Formula & Case & Theory & Remark & Result \\
\hline
amorphous Zr60La21Ta19 oxide & - & r²SCAN with HSE06's shift & a learned potential made the glass & theoretical E$_{Tauc}$ 5.065 eV; refractive index (633 nm) 2.135 \\
amorphous Ge$_{29}$Sb$_{14}$Se$_{57}$ & - & r2SCAN & a learned potential made the glass & total dielectric constant (electronic + ionic) 17.970 \\
amorphous As$_{30}$Ge$_{11}$Si$_{11}$Te$_{48}$ & - & r²SCAN+rVV10 & a learned potential made the glass & harmonic vibrational heat capacity per unit mass at 100 K 0.186 J g⁻¹ K⁻¹; harmonic vibrational heat capacity per unit mass at 150 K 0.218 J g⁻¹ K⁻¹; harmonic vibrational heat capacity per unit mass at 200 K 0.235 J g⁻¹ K⁻¹; harmonic vibrational heat capacity per unit mass at 250 K 0.244 J g⁻¹ K⁻¹; harmonic vibrational heat capacity per unit mass at 300 K 0.249 J g⁻¹ K⁻¹; harmonic vibrational heat capacity per unit mass at 400 K 0.255 J g⁻¹ K⁻¹ \\
amorphous La$_{18.18}$Si$_{18.18}$O$_{63.64}$ & $\mathrm{V_{Si}}$ center, averaged over sites & r2SCAN & the same calculation in HSE06 failed its lab check; a learned potential made the glass & trap level E$_{t}$ − E$_{v}$ (2−/3−) 2.26 eV; trap level E$_{t}$ − E$_{v}$ (3−/4−) 1.55 eV; trap level E$_{t}$ − E$_{v}$ (2−/4−) 1.91 eV \\
amorphous C$_{42}$B$_{33}$H$_{25}$ (2.004 g/cc) & - & r²SCAN+rVV10 & a learned potential made the glass & system pressure 2.8 GPa \\
amorphous 78.8SiO$_{2}$–21.2Y$_{2}$O$_{3}$ (mol%) & - & r²SCAN with HSE06's shift & a learned potential made the glass & theoretical E$_{Tauc}$ 6.692 eV; refractive index (633 nm) 1.676 \\
amorphous Si91Ba9 oxide & - & r²SCAN+rVV10 & a learned potential made the glass; this method failed its lab check; its conductivities tend to be low & thermal conductivity (Allen-Feldman, 600 K) 1.01 W/(m·K) \\
amorphous As$_{46}$Si$_{21}$Se$_{33}$ & - & r2SCAN & a learned potential made the glass & total dielectric constant (electronic + ionic) 9.058 \\
amorphous In$_{18}$Ag$_{14}$Te$_{68}$ & - & r²SCAN with HSE06's shift & a learned potential made the glass & refractive index (1550 nm) 4.561 \\
amorphous 60.2Ga$_{2}$O$_{3}$–25In$_{2}$O$_{3}$–14.8ZnO (mol%) & - & r²SCAN+rVV10 & a learned potential made the glass & mass per unit volume 5.823 g/cm^3; Young's modulus 111.222 GPa; mean cation coordination number 4.915; average nearest-neighbor bond length 1.989 Å; formation energy E$_{f}$ -1.916 eV atom⁻¹ \\
amorphous As$_{22}$Te$_{49}$S$_{29}$ & - & r²SCAN+rVV10 & a learned potential made the glass & harmonic vibrational heat capacity per unit mass at 500 K 0.277 J g⁻¹ K⁻¹; harmonic vibrational heat capacity per unit mass at 600 K 0.278 J g⁻¹ K⁻¹ \\
amorphous Si63Zn37 oxide & - & r²SCAN+rVV10 & a learned potential made the glass; this method failed its lab check; its conductivities tend to be low & harmonic Allen-Feldman heat conductivity at 300 K 0.738 W/(m·K); heat diffusivity at 300 K 0.376 mm²/s \\